Task: estimate the r2SCAN+rVV10 result for a capacitor at V = 0 (film: wurtzite AlN (0001), both electrodes: TiN (111) with Ti termination) (single-domain slab with 10 cation planes, TiN in the NaCl structure strained to fit it, atomically abrupt interfaces) (remark: the same calculation in HSE06 missed its lab check; sensitive to spin).
Answer: n-type SBH (polarization away from the interface) 2.11 eV, electron Schottky barrier height with polarization pointing toward the interface 2.52 eV, hole SBH at the interface on the tail side of the polarization vector 2.83 eV and depth of the valence-band maximum below the electrode Fermi level (P toward the interface) 2.42 eV

Q: What does HSE06 band edges on the r2SCAN+rVV10 line-up give for (001)-oriented polar orthorhombic ZrO$_2$ (space group Pca2_1) between short-circuited oxygen-terminated RuO$_2$(100) electrodes (8 cation planes thick, rutile RuO2 strained to fit the film, abrupt single-domain model, polarization counted from cubic fluorite, polarity named as it started) (remark: this method missed its lab check; the film's middle turned into the tetragonal phase; an electrode reconstructed; sensitive to spin)?
A: The n-type SBH (polarization away from the interface) is 3.16 eV, the electron Schottky barrier height with polarization pointing toward the interface is 3.22 eV, the hole SBH at the interface on the tail side of the polarization vector is 2.60 eV and the depth of the valence-band maximum below the electrode Fermi level (P toward the interface) is 2.54 eV.

Task: estimate the r2SCAN+rVV10 result for a shorted capacitor of tetragonal (P4mm) BaTiO3 (001) between Ru-ended RuAl(001) electrodes (17 cation planes thick, ending in BaO, CsCl-type RuAl strained to fit the film, abrupt single-domain model) (remark: the same calculation in HSE06 missed its lab check; the electrode is strained by up to 5.9%; carriers spilled into the film in r2SCAN+rVV10, so barriers and fields reflect a pinned band edge, not the interface).
Answer: n-type SBH (polarization away from the interface) 0.03 eV, electron Schottky barrier height with polarization pointing toward the interface -0.19 eV, hole SBH at the interface on the tail side of the polarization vector 2.19 eV and depth of the valence-band maximum below the electrode Fermi level (P toward the interface) 2.40 eV

Q: What does RPBE on r2SCAN+rVV10 geometries give for a short-circuited Re(0001)/HfO$_2$(001)/Re(0001) capacitor with a polar Pca2_1 film (8-cation-plane film, Re (hcp) strained to match, abrupt contacts, single-domain state, P vs. cubic fluorite) (remark: the same calculation in HSE06 missed its lab check; the electrode is strained by up to 5.3%)?
A: The n-type SBH (polarization away from the interface) is 1.46 eV, the electron Schottky barrier height with polarization pointing toward the interface is 2.46 eV, the hole SBH at the interface on the tail side of the polarization vector is 3.18 eV and the depth of the valence-band maximum below the electrode Fermi level (P toward the interface) is 2.18 eV.

Task: estimate the r2SCAN+rVV10 result for a shorted capacitor of wurtzite Al0.67Sc0.33N (0001) on Pt(111) and under Ti-ended TiN(111) (8 cation planes thick, ordered alloy with zigzag chains of the rarer cation, fcc Pt and rock-salt TiN strained to fit the film, abrupt single-domain model, polarized away from the top interface) (remark: the same calculation in HSE06 missed its lab check; the top electrode is strained by up to 5.6%).
Answer: n-type SBH (polarization away from the interface) 0.70 eV, electron Schottky barrier height with polarization pointing toward the interface 2.25 eV, hole SBH at the interface on the tail side of the polarization vector 2.72 eV and depth of the valence-band maximum below the electrode Fermi level (P toward the interface) 1.17 eV

Task: estimate the LDA on r2SCAN+rVV10 geometries result for a shorted capacitor of polar (Pca21) Hf0.5Zr0.5O2 (001) between Mo(110) electrodes (8 cation planes thick, ordered alloy, bcc Mo strained to fit the film, abrupt single-domain model, polarization counted from cubic fluorite, with 1/2 F added for each outermost cation at its top interface, polarized toward the top interface) (remark: the same calculation in HSE06 missed its lab check).
Answer: n-type SBH (polarization away from the interface) 1.36 eV, electron Schottky barrier height with polarization pointing toward the interface 1.45 eV, hole SBH at the interface on the tail side of the polarization vector 2.62 eV and depth of the valence-band maximum below the electrode Fermi level (P toward the interface) 2.53 eV

Task: estimate the HSE06 band edges on the r2SCAN+rVV10 line-up result for (001)-oriented polar orthorhombic Hf$_{0.5}$Zr$_{0.5}$O$_2$ (space group Pca2_1) between short-circuited carbon-terminated TaC(111) electrodes (8 cation planes thick, ordered alloy, rock-salt TaC strained to fit the film, single domain, polarization counted from cubic fluorite) (remark: this method missed its lab check; an electrode reconstructed; an interface reacted).
Answer: n-type SBH (polarization away from the interface) 2.62 eV, electron Schottky barrier height with polarization pointing toward the interface 2.80 eV, hole SBH at the interface on the tail side of the polarization vector 3.20 eV and depth of the valence-band maximum below the electrode Fermi level (P toward the interface) 3.03 eV

Q: What does RPBE on r2SCAN+rVV10 geometries give for a short-circuited W(110)/Hf$_{0.5}$Zr$_{0.5}$O$_2$(001)/W(110) capacitor with a polar Pca2_1 film (8 cation planes thick, ordered alloy, bcc W strained to fit the film, abrupt single-domain model, polarization counted from cubic fluorite, with 1 O added for each outermost cation at its top interface, polarized away from the top interface) (remark: the same calculation in HSE06 missed its lab check)?
A: The n-type SBH (polarization away from the interface) is 1.87 eV, the electron Schottky barrier height with polarization pointing toward the interface is 1.71 eV, the hole SBH at the interface on the tail side of the polarization vector is 2.29 eV and the depth of the valence-band maximum below the electrode Fermi level (P toward the interface) is 2.46 eV.

Q: What does LDA on r2SCAN+rVV10 geometries give for a short-circuited Ru(0001)/Hf$_{0.5}$Zr$_{0.5}$O$_2$(111)/Ru(0001) capacitor with a polar Pca2_1 film (6 cation planes thick, ordered alloy, hcp Ru strained to fit the film, abrupt single-domain model, polarization counted from cubic fluorite, with Y in place of all the outermost cations and 1/2 O removed for each outermost cation at its top interface, polarized away from the top interface) (remark: the same calculation in HSE06 missed its lab check)?
A: The n-type SBH (polarization away from the interface) is 2.16 eV, the electron Schottky barrier height with polarization pointing toward the interface is 1.65 eV, the hole SBH at the interface on the tail side of the polarization vector is 1.80 eV and the depth of the valence-band maximum below the electrode Fermi level (P toward the interface) is 2.30 eV.

Task: estimate the r2SCAN+rVV10 result for a tetragonal KNbO$_3$(001) thin film (space group P4mm) with gold (001) top and bottom electrodes shorted together (17 cation planes thick, ending in NbO2, fcc Au strained to fit the film, abrupt single-domain model) (remark: the same calculation in HSE06 missed its lab check; sensitive to the k-mesh; carriers spilled into the film in r2SCAN+rVV10, so barriers and fields reflect a pinned band edge, not the interface).
Answer: n-type SBH (polarization away from the interface) -0.29 eV, electron Schottky barrier height with polarization pointing toward the interface -0.34 eV, hole SBH at the interface on the tail side of the polarization vector 2.26 eV and depth of the valence-band maximum below the electrode Fermi level (P toward the interface) 2.31 eV

Q: What does PBEsol on r2SCAN+rVV10 geometries give for (001)-oriented polar orthorhombic ZrO$_2$ (space group Pca2_1) between short-circuited zirconium-terminated ZrN(111) electrodes (8 cation layers, rock-salt ZrN strained to match the film, abrupt interfaces, single domain, polarization referenced to cubic fluorite) (remark: the same calculation in HSE06 missed its lab check; the electrode is strained by up to 6.2%; a band edge is near the Fermi level in r2SCAN+rVV10, so carriers may spill into the film)?
A: The n-type SBH (polarization away from the interface) is 0.55 eV, the electron Schottky barrier height with polarization pointing toward the interface is 0.29 eV, the hole SBH at the interface on the tail side of the polarization vector is 3.29 eV and the depth of the valence-band maximum below the electrode Fermi level (P toward the interface) is 3.56 eV.

Task: estimate the PBEsol on r2SCAN+rVV10 geometries result for a capacitor at V = 0 (film: wurtzite GaN (0001), both electrodes: IrO$_2$ (101) with O termination) (8 cation layers, rutile IrO$_2$ strained to match the film, single-domain state) (remark: the same calculation in HSE06 missed its lab check; the electrode is strained by up to 5.6%; an interface reacted; in GaN, electron barriers came out too high and hole barriers too low).
Answer: n-type SBH (polarization away from the interface) 0.50 eV, electron Schottky barrier height with polarization pointing toward the interface 1.10 eV, hole SBH at the interface on the tail side of the polarization vector 1.42 eV and depth of the valence-band maximum below the electrode Fermi level (P toward the interface) 0.82 eV

Q: What does r2SCAN+rVV10 give for a tetragonal KNbO$_3$(001) thin film (space group P4mm) with silver (001) top and bottom electrodes shorted together (monodomain ferroelectric of 16 cation planes, NbO$_2$ facing the bottom electrode and KO the top, fcc Ag epitaxially strained to it, atomically sharp interfaces, up-polarized after the down state reversed spontaneously) (remark: the same calculation in HSE06 missed its lab check; sensitive to the k-mesh; carriers spilled into the film in r2SCAN+rVV10, so barriers and fields reflect a pinned band edge, not the interface)?
A: The n-type SBH (polarization away from the interface) is -0.60 eV, the electron Schottky barrier height with polarization pointing toward the interface is 0.62 eV, the hole SBH at the interface on the tail side of the polarization vector is 2.59 eV and the depth of the valence-band maximum below the electrode Fermi level (P toward the interface) is 1.37 eV.

Q: What does HSE06 band edges on the r2SCAN+rVV10 line-up give for a zero-bias (short-circuit) capacitor with Mo(110) contacts on both sides of a P21/c HfO$_2$(001) layer (8 cation planes thick, clamped to the polar phase's lattice, twofold axis a along the polar phase's long axis, bcc Mo strained to fit the film, abrupt single-domain model) (remark: this method missed its lab check)?
A: The mean of the top- and bottom-electrode barrier heights for electrons is 1.74 eV and the average p-type Schottky barrier height of the two interfaces is 4.00 eV.

Task: estimate the RPBE on r2SCAN+rVV10 geometries result for a shorted capacitor of wurtzite AlN (0001) between Ti-ended TiC(111) electrodes (8 cation planes thick, rock-salt TiC strained to fit the film, abrupt single-domain model) (remark: the same calculation in HSE06 missed its lab check).
Answer: n-type SBH (polarization away from the interface) 1.77 eV, electron Schottky barrier height with polarization pointing toward the interface 2.53 eV, hole SBH at the interface on the tail side of the polarization vector 2.60 eV and depth of the valence-band maximum below the electrode Fermi level (P toward the interface) 1.83 eV

Q: What does r2SCAN+rVV10 give for a shorted capacitor of tetragonal (P4mm) BaTiO3 (001) between Rh(001) electrodes (16 cation planes thick, ending in TiO2 below and BaO above, fcc Rh strained to fit the film, abrupt single-domain model, polarized toward the top interface, reached by spontaneous reversal from the opposite polarity) (remark: the same calculation in HSE06 missed its lab check)?
A: The n-type SBH (polarization away from the interface) is 0.48 eV, the electron Schottky barrier height with polarization pointing toward the interface is 0.80 eV, the hole SBH at the interface on the tail side of the polarization vector is 1.75 eV and the depth of the valence-band maximum below the electrode Fermi level (P toward the interface) is 1.43 eV.

Q: What does RPBE on r2SCAN+rVV10 geometries give for a shorted capacitor of tetragonal (P4mm) BaTiO3 (001) between SrO-ended SrRuO3(001) electrodes (25 cation planes thick, ending in TiO2, cubic perovskite SrRuO3 strained to fit the film, abrupt single-domain model) (remark: the same calculation in HSE06 missed its lab check; a band edge is near the Fermi level in r2SCAN+rVV10, so carriers may spill into the film)?
A: The n-type SBH (polarization away from the interface) is 0.95 eV, the electron Schottky barrier height with polarization pointing toward the interface is 0.11 eV, the hole SBH at the interface on the tail side of the polarization vector is 0.95 eV and the depth of the valence-band maximum below the electrode Fermi level (P toward the interface) is 1.78 eV.

Task: estimate the r2SCAN+rVV10 result for a shorted capacitor of tetragonal (P4mm) PbZr0.5Ti0.5O3 (001) between Pt(001) electrodes (17 cation planes thick, ending in (Zr,Ti)O2, ordered alloy, fcc Pt strained to fit the film, abrupt single-domain model) (remark: the same calculation in HSE06 missed its lab check).
Answer: n-type SBH (polarization away from the interface) 1.48 eV, electron Schottky barrier height with polarization pointing toward the interface 1.06 eV, hole SBH at the interface on the tail side of the polarization vector 1.33 eV and depth of the valence-band maximum below the electrode Fermi level (P toward the interface) 1.74 eV

Task: estimate the PBEsol on r2SCAN+rVV10 geometries result for WZ AlN(0001) between N-terminated MoN(0001) plates with no voltage across them (single-domain film of 8 cation layers, abrupt interfaces, NiAs-type MoN coherently strained to the film) (remark: the same calculation in HSE06 missed its lab check; an electrode reconstructed).
Answer: n-type SBH (polarization away from the interface) 2.63 eV, electron Schottky barrier height with polarization pointing toward the interface 3.35 eV, hole SBH at the interface on the tail side of the polarization vector 1.61 eV and depth of the valence-band maximum below the electrode Fermi level (P toward the interface) 0.89 eV

Task: estimate the r2SCAN+rVV10 result for a P4mm PbTiO$_3$(001) ferroelectric capacitor with SrO-terminated SrRuO$_3$(001) top and bottom electrodes in short circuit (17 cation planes thick, ending in TiO2, cubic perovskite SrRuO3 strained to fit the film, abrupt single-domain model, with Al in place of all the outermost cations at its top interface, polarized toward the top interface) (remark: the same calculation in HSE06 missed its lab check; carriers spilled into the film in r2SCAN+rVV10, so barriers and fields reflect a pinned band edge, not the interface).
Answer: n-type SBH (polarization away from the interface) 2.10 eV, electron Schottky barrier height with polarization pointing toward the interface 1.11 eV, hole SBH at the interface on the tail side of the polarization vector -0.09 eV and depth of the valence-band maximum below the electrode Fermi level (P toward the interface) 0.89 eV

Q: What does RPBE on r2SCAN+rVV10 geometries give for a shorted capacitor of polar (Pca21) ZrO2 (001) between Si-ended NiSi2(001) electrodes (8 cation planes thick, fluorite-type NiSi2 strained to fit the film, abrupt single-domain model, polarization counted from cubic fluorite) (remark: the same calculation in HSE06 missed its lab check; the electrode is strained by up to 5.8%; an electrode reconstructed)?
A: The n-type SBH (polarization away from the interface) is 1.04 eV, the electron Schottky barrier height with polarization pointing toward the interface is 0.95 eV, the hole SBH at the interface on the tail side of the polarization vector is 2.87 eV and the depth of the valence-band maximum below the electrode Fermi level (P toward the interface) is 2.96 eV.

Q: What does TASK on r2SCAN+rVV10 geometries give for (001)-oriented polar orthorhombic Hf$_{0.5}$Zr$_{0.5}$O$_2$ (space group Pca2_1) between short-circuited titanium-terminated TiN(111) electrodes (thickness 8 cation planes, ordered alloy, NaCl-type TiN strained to the film, abrupt single-domain model, cubic fluorite as the polarization reference, top interface with 1/2 additional O per outermost cation, polarization up (toward the top)) (remark: the same calculation in HSE06 missed its lab check)?
A: The n-type SBH (polarization away from the interface) is 1.11 eV, the electron Schottky barrier height with polarization pointing toward the interface is 0.50 eV, the hole SBH at the interface on the tail side of the polarization vector is 4.23 eV and the depth of the valence-band maximum below the electrode Fermi level (P toward the interface) is 4.84 eV.

Task: estimate the LDA on r2SCAN+rVV10 geometries result for (001)-oriented polar orthorhombic ZrO$_2$ (space group Pca2_1) between short-circuited tantalum-terminated TaN(111) electrodes (8 cation layers, rock-salt TaN strained to match the film, abrupt interfaces, single domain, polarization referenced to cubic fluorite) (remark: the same calculation in HSE06 missed its lab check; an electrode reconstructed).
Answer: n-type SBH (polarization away from the interface) 0.69 eV, electron Schottky barrier height with polarization pointing toward the interface 1.20 eV, hole SBH at the interface on the tail side of the polarization vector 3.13 eV and depth of the valence-band maximum below the electrode Fermi level (P toward the interface) 2.61 eV

Q: What does TASK on r2SCAN+rVV10 geometries give for a capacitor at V = 0 (film: wurtzite Al$_{0.67}$Sc$_{0.33}$N (0001), both electrodes: TiN (111) with Ti termination) (8 cation planes thick, ordered alloy with zigzag chains of the rarer cation, rock-salt TiN strained to fit the film, abrupt single-domain model, with 1 N added for each outermost cation at its top interface, polarized away from the top interface) (remark: the same calculation in HSE06 missed its lab check; the electrode is strained by up to 5.6%; an electrode reconstructed)?
A: The n-type SBH (polarization away from the interface) is 2.53 eV, the electron Schottky barrier height with polarization pointing toward the interface is 2.02 eV, the hole SBH at the interface on the tail side of the polarization vector is 1.35 eV and the depth of the valence-band maximum below the electrode Fermi level (P toward the interface) is 1.86 eV.